DFT results

According to r2SCAN meta-GGA, Cu2Ni (C2/m, No. 12) (remark: without LO-TO splitting) has a highest optical phonon frequency at Γ of 278 1/cm.
At the HSE06 hybrid DFT level, Hg2MgZn3S6 (Cm) (remark: without LO-TO splitting) shows a highest optical phonon frequency at Γ of 357 1/cm.
According to DFT (PBEsol), TiZrHf2O8 (Cmm2, No. 35) (remark: without LO-TO splitting) has a highest optical phonon frequency at Γ of 794 1/cm.
According to DFT (PBEsol), PoGa2S4 (I4/m) (+2.4% biaxial strain in the (001) plane) (remark: without LO-TO splitting) has a highest optical phonon frequency at Γ of 392 1/cm.
According to rVV10, PtNa2I6 (R-3, No. 148) (remark: without LO-TO splitting) has a highest optical phonon frequency at Γ of 164 1/cm.
At the DFT (PBEsol) level, GaAlY6Se4 (C2/m, No. 12) (remark: without LO-TO splitting) shows a highest optical phonon frequency at Γ of 297 1/cm.
At the MACE-MPA-0 (machine-learned potential) level, AlGa2P2As (P-3m1, No. 164) (under 4.5 GPa) (remark: without LO-TO splitting) shows a highest optical phonon frequency at Γ of 259 1/cm.
According to rVV10, Hf3S3Se2Te (R3, No. 146) (remark: without LO-TO splitting) has a highest optical phonon frequency at Γ of 282 1/cm.
At the DFT (PBEsol) level, K3HF2 (Immm, No. 71) (remark: without LO-TO splitting) shows a highest optical phonon frequency at Γ of 666 1/cm.
According to r2SCAN meta-GGA, Sn2S3Se (Ima2) (-1% biaxial strain in the (001) plane) (remark: without LO-TO splitting) has a highest optical phonon frequency at Γ of 317 1/cm.
According to r2SCAN meta-GGA, Rb4HCl2Br (P2/m) (remark: without LO-TO splitting) has a highest optical phonon frequency at Γ of 446 1/cm.
At the DFT-LDA level, K2NaSbO4 (I-4) (remark: without LO-TO splitting) shows a highest optical phonon frequency at Γ of 685 1/cm.
At the DFT (PBEsol) level, PtPd2V (P4/mmm, No. 123) (-2.4% equibiaxial strain in (100), other strain components zero) (remark: without LO-TO splitting) shows a highest optical phonon frequency at Γ of 248 1/cm.
According to PET-OMat-S (machine-learned potential), Ga2PdV (P4/mmm, No. 123) (remark: without LO-TO splitting) has a highest optical phonon frequency at Γ of 252 1/cm.
At the DFT (PBEsol) level, Ga2InB2P5 (R3m, No. 160) (under 1.5 GPa) (remark: without LO-TO splitting) shows a highest optical phonon frequency at Γ of 726 1/cm.
At the r2SCAN meta-GGA level, Ag2CuAsSe4 (I-4) (remark: without LO-TO splitting) shows a highest optical phonon frequency at Γ of 243 1/cm.